Simulation summary

Task: estimate the r2SCAN+D3(BJ) result for orthorhombic ZnBiI (Cmcm, #63) (on the lattice of ZnSbI).
Answer: mean distance to the nearest neighbour 2.647 Å and mean distance from the Bi site to its 4 nearest neighbours 2.790 Å

Task: estimate the r2SCAN meta-GGA result for orthorhombic Hf₃CO₂ (Immm, #71) (+2% biaxial strain in the (001) plane, other dimensions held).
Answer: mean distance to the nearest neighbour 2.259 Å, shortest distance from O to its first shell of neighbours 2.316 Å and longest distance from O to its first shell of neighbours 2.427 Å

Task: estimate the HSE06 hybrid DFT result for monoclinic YIn₂ScN₄ (Pm, #6) (on the lattice of YIn2GaN4).
Answer: mean distance to the nearest neighbour 2.101 Å and mean distance from the Sc site to its 4 nearest neighbours 2.067 Å

Q: What does r2SCAN meta-GGA give for Ba3MoO6 (C2/m) (+1.5% biaxial strain in the (001) plane, other dimensions held)?
A: The mean distance to the nearest neighbour is 2.159 Å, the shortest distance from O to its first shell of neighbours is 1.935 Å and the longest distance from O to its first shell of neighbours is 1.941 Å.